DFT results

| Formula | Symmetry | Case | Functional | Remark | Result |
|---|---|---|---|---|---|
| Hf3VP4 | P3m1, No. 156 | - | HISS | - | theoretical band gap 0.00 eV |
| L12 Ni3Ge | Pm-3m, No. 221 | - | PET-OMat-S (machine-learned potential) | without LO-TO splitting | highest zone-center phonon 287 cm-1 |
| TaWAs2 | Imm2, No. 44 | - | PET-OMAD-S (machine-learned potential) | - | shear modulus (Hill average) 86.25 GPa; Young's modulus (Hill average) 225.5 GPa; Poisson's ratio (Hill average) 0.307; longitudinal speed of sound in a polycrystal 4.887 km/s; transverse speed of sound in a polycrystal 2.578 km/s; elastic Debye temperature 337.3 K |
| TiAu4 | I4/m, No. 87 | - | HSE06 hybrid DFT | - | formation energy -0.27 eV/atom |
| ThCr2Si2-type SrCo2Si2 | I4/mmm | -0.5% biaxial strain in the (001) plane | MACE-MPA-0 (machine-learned potential) | - | volume 16.8 Å³/atom |
| aluminum niobate | I41md, No. 109 | - | AM05 | - | lowest optical phonon at the zone centre (negative if imaginary) 40.32 cm⁻¹ |
| ordered InAs0.5P0.5 | P4/mmm, No. 123 | - | r2SCAN meta-GGA | - | density of states within about 0.4 eV of the Fermi level 0.487 states/eV per atom; highest zone-centre vibration of the computed cell 222.3 cm⁻¹; energy of mixing from InP and InAs in the Fm-3m structure 11.89 meV/atom |
| RbMg4P2Bi | P4/mmm | - | r2SCAN meta-GGA | doubtful | hole mass (harmonic mean over directions) 0.410 m_e |
| Cd3MgS2Te2 | P3m1 | at 6 GPa | DFT (PBEsol) | - | lowest optical phonon at the zone centre (negative if imaginary) 12.12 cm⁻¹ |
| Sb2Se2Te | R-3m | at 3 GPa | r2SCAN+D3(BJ) | - | lowest optical phonon at the zone centre (negative if imaginary) 61.76 cm⁻¹ |
| SnSb2O6 | C2/c, No. 15 | - | r2SCAN meta-GGA | - | mean distance from the Sb site to its 6 nearest neighbours 2.007 Å |
| SbAsN6 | R3, No. 146 | +1.5% uniaxial strain along [11-20], other dimensions held | DFT (PBEsol) | doubtful | static dielectric constant 16.2 |